Formula, System, Method, Remark, Result
amorphous In-Ga-Zn oxide (In:Ga:Zn = 1:1:2), "Zn atom (bonded to 4 O at 1.91 to 1.99 Å), defect-free, quenched sample 1", HSE06 on r2SCAN geometries, such values missed their lab check; a learned potential made the glass, QCC C_Q for Zn-67 23.5 MHz
amorphous phase of In-Ga-Zn-O with 1:1:4 cation stoichiometry, "Zn atom (bonded to 4 O; 2.68 Å from the defect) at an O vacancy holding two H (charge 0; as two H on metals; the missing O was bonded to 2 Ga and 1 Zn; nearest metals Zn at 1.9 Å, Ga at 1.9 Å, Ga at 2.1 Å, Ga at 3.0 Å and Ga at 3.1 Å)", r²SCAN, such values missed their lab check; a learned potential made the glass; includes a lasting rearrangement of the glass, QCC C_Q for Zn-67 36.3 MHz; electric field gradient asymmetry parameter 0.16
amorphous InGaZnO4 of low density (4.75 g/cm³), "Zn atom (bonded to 4 O; 3.09 Å from the defect) at interstitial H (charge -1; as a hydroxyl; nearest metals Ga at 2.4 Å, In at 2.5 Å, Zn at 2.7 Å, In at 2.9 Å and In at 3.0 Å)", LAK on r2SCAN geometries, "such values missed their lab check; a learned potential made the glass; metals trap two of the electrons, and in HSE06 such forms are almost never as stable as charge +1", QCC C_Q for Zn-67 31.3 MHz
amorphous phase of In-Ga-Zn-O with 3:1:2 cation stoichiometry, "Zn atom (bonded to 4 O at 1.91 to 2.12 Å), sample 7, generated by quenching, no defect introduced", HSE06 on r2SCAN geometries, such values missed their lab check; a learned potential made the glass, QCC C_Q for Zn-67 28.3 MHz
amorphous phase of In-Ga-Zn-O with 1:3:6 cation stoichiometry, "Zn atom (bonded to 4 O; 3.63 Å from the defect) at interstitial H (charge -1; as H on metal; nearest metals Ga at 1.6 Å, Ga at 2.3 Å, Zn at 2.6 Å, Zn at 3.1 Å and Zn at 3.3 Å)", HSE06 on r2SCAN geometries, such values missed their lab check; a learned potential made the glass; usually not the lowest form at this charge, QCC C_Q for Zn-67 -17.4 MHz
amorphous phase of In-Ga-Zn-O with 1:3:2 cation stoichiometry, "Zn atom (bonded to 4 O; 3.56 Å from the defect) at an O vacancy holding two H (charge 0; as two H on metals; the missing O was bonded to 2 Ga and 1 Zn; nearest metals Ga at 1.9 Å, Ga at 2.0 Å, Zn at 2.2 Å, Ga at 3.1 Å and Ga at 3.2 Å)", HSE06 on r2SCAN geometries, such values missed their lab check; a learned potential made the glass, QCC C_Q for Zn-67 -34.1 MHz
In-Zn-O in the amorphous phase (In:Zn at. ratio 1:3), "Zn atom (bonded to 4 O at 1.93 to 2.02 Å), sample 3, generated by quenching, no defect introduced", LAK on r2SCAN geometries, "such values missed their lab check; a learned potential made the glass; the sign means little, as η is near 1", QCC C_Q for Zn-67 14.4 MHz
amorphous phase of In-Ga-Zn-O with 4:2:3 cation stoichiometry, "Zn atom (bonded to 4 O; 3.03 Å from the defect) at an O vacancy holding one H (charge +1; as H on metal; the missing O was bonded to 1 In, 1 Ga and 1 Zn; nearest metals Ga at 1.9 Å, Zn at 2.3 Å, In at 2.6 Å, Zn at 3.0 Å and In at 3.5 Å)", LAK on r2SCAN geometries, such values missed their lab check; a learned potential made the glass, QCC C_Q for Zn-67 52.3 MHz
In-Zn-O in the amorphous phase (In:Zn at. ratio 1:1), "Zn atom (neighbours O at 1.90, 1.93, 1.94 and 2.05 Å; nearest metal Zn at 2.81 Å; 3.14 Å from the defect) at interstitial H (charge +1; as a hydroxyl; nearest metals Zn at 2.3 Å, Zn at 2.5 Å, In at 2.7 Å, Zn at 2.7 Å and In at 2.9 Å)", HSE06 on r2SCAN geometries, such values missed their lab check; a learned potential made the glass; includes a lasting rearrangement of the glass, QCC C_Q for Zn-67 27.3 MHz; electric field gradient asymmetry parameter 0.61
In-Zn-O in the amorphous phase (In:Zn at. ratio 1:5), "Zn atom (bonded to 4 O at 1.91 to 1.98 Å) (the lower in coupling of 2 such), sample 2, generated by quenching, no defect introduced", r2SCAN with semicore states, such values missed their lab check; a learned potential made the glass, QCC C_Q for Zn-67 12.8 MHz
Ga-Zn-O in the amorphous phase (Ga:Zn at. ratio 1:5), "Zn atom (bonded to 4 O at 1.94 to 2.07 Å), sample 1, generated by quenching, no defect introduced", r2SCAN with semicore states, such values missed their lab check; a learned potential made the glass, QCC C_Q for Zn-67 -17.9 MHz